r2SCAN+rVV10 predicts that the etch step (*Si)2(*SiH)SiH + HBr(g) → (*Si)2SiHBr + *SiH2 (HBr breaking the Si-Si dimer bond) on Si(100) 2×1 with both atoms of every dimer bearing one H (simulation cell with a 1.18 nm² cross-section parallel to the surface) has a new silicon–bromine bond length in the product of 2.24 angstrom and a new silicon–hydrogen bond length in the product of 1.48 angstrom.